Calculated properties

A neutral Ar interstitial in Ag14InSn (P4/mmm) (32-atom cell, from the pure elements) was studied in DFT-r2SCAN, where its ΔEf equals 6.32 eV.
Within DFT-PBEsol, O_i[0] in Ba3Bi4O12 (Im-3) (periodic cell with 38 atoms) is found to have a largest atomic shift in the host crystal of 1.279 Å.